Computed values

* LiCoCrF6 in No. 102: DFT (r2SCAN) formation energy -2.86 eV/atom
* Na2MnI4 in No. 55: r2SCAN+U+rVV10 formation energy -1.17 eV/atom
* NiCoO2 in No. 166: DFT (PBE) formation energy -0.84 eV/atom
* Cs2AgTaS4 in No. 70: DFT (PBE) formation energy -1.11 eV/atom